Simulation summary

Bi2CoO5 [C2/c] by r²SCAN+U => volume 15 Å³/atom